{"compound": "trigonal Mg3N2 (magnesium nitride)", "space_group": "#164", "method": "DFT (PBEsol)", "average electron effective mass [m₀]": 0.17}
{"compound": "monoclinic Mg2BaSi2O7", "space_group": "#15", "method": "hybrid DFT (HSE06)", "average electron effective mass [m₀]": 0.42}
{"compound": "Ga7AlS8", "space_group": "P3m1", "system": "+1% biaxial strain in the (0001) plane", "method": "rVV10", "average electron effective mass [m₀]": 0.18}
{"compound": "MgCdZnHgS4", "space_group": "Pmm2", "method": "PBEsol+D3(BJ)", "average electron effective mass [m₀]": 0.15}
{"compound": "Ga3Al2P4As", "space_group": "R3m", "system": "on the lattice of In3Al2P4As", "method": "AM05", "average electron effective mass [m₀]": 0.06}
{"compound": "trigonal Al6Se5S", "space_group": "#156", "system": "at 0.5 GPa", "method": "r2SCAN+D4", "average electron effective mass [m₀]": 0.47}
{"compound": "α-AgGaO2", "space_group": "R-3m", "system": "+2.25% biaxial strain in the (0001) plane", "method": "GLLB-SC", "average electron effective mass [m₀]": 0.34}
{"compound": "Na2CN2", "space_group": "C2/m", "system": "+2% biaxial strain in the (001) plane, other dimensions held", "method": "hybrid DFT (HSE06)", "average electron effective mass [m₀]": 0.65}
{"compound": "Sc2O2Se", "space_group": "Immm", "method": "LAK", "average electron effective mass [m₀]": 1.53}
{"compound": "orthorhombic ordered In0.25Al0.75P0.75Sb0.25", "space_group": "#25", "system": "+2% uniaxial strain along [001], other dimensions held", "method": "rev-vdW-DF2", "average electron effective mass [m₀]": 0.16}
{"compound": "Mg2CdZn2S5", "space_group": "I-4m2", "method": "DFT (PBEsol)", "average electron effective mass [m₀]": 0.20}
{"compound": "monoclinic YBi2S4Cl", "space_group": "#12", "method": "vdW-DF-cx", "average electron effective mass [m₀]": 0.23}
{"compound": "triclinic C6H8Cl4Hg2N2", "space_group": "#2", "method": "rVV10", "average electron effective mass [m₀]": 1.53}
{"compound": "AgNa2Cl3", "space_group": "P-3m1", "method": "hybrid DFT (HSE06)", "average electron effective mass [m₀]": 0.40}
{"compound": "orthorhombic CdCu2SiSe2Te2", "space_group": "#42", "method": "TM", "average electron effective mass [m₀]": 0.09}
{"compound": "Si3CS8", "space_group": "C2", "method": "PBEsol+D3(BJ)", "average electron effective mass [m₀]": 1.00}
{"compound": "orthorhombic HfSi2O6", "space_group": "#21", "system": "at 20 GPa", "method": "DFT (PBEsol)", "average electron effective mass [m₀]": 0.69}
{"compound": "trigonal AgRuF6", "space_group": "#163", "method": "DFT (PBEsol)", "average electron effective mass [m₀]": 2.97}
{"compound": "monoclinic C12H14N4O2", "space_group": "#14", "system": "at 3 GPa", "method": "rVV10", "average electron effective mass [m₀]": 2.03}
{"compound": "monoclinic Mg6S3SeTe2", "space_group": "#8", "method": "DFT (LDA)", "average electron effective mass [m₀]": 0.22}
{"compound": "monoclinic C3H9ClSi", "space_group": "#11", "system": "at 1 GPa", "method": "rVV10", "average electron effective mass [m₀]": 0.54}
{"compound": "cubic IrNbPb2O6", "space_group": "#225", "method": "BLYP", "average electron effective mass [m₀]": 0.30}
{"compound": "monoclinic Cd2MgTe3", "space_group": "#9", "system": "+0.5% uniaxial strain along [010]", "method": "DFT (r2SCAN)", "average electron effective mass [m₀]": 0.14}
{"compound": "orthorhombic tridymite (silica)", "space_group": "#20", "system": "+2% uniaxial strain along [100]", "method": "WC", "average electron effective mass [m₀]": 1.44, "experiment": "SiO2 (amorphous): electron mass = 0.5 m_e (film, tunnelling effective mass, thermally grown thin oxide, Fowler-Nordheim tunnelling)"}